DFT results

formula; space group; method; bulk modulus [GPa]
MgNbRuIr; F-43m; LDA; 236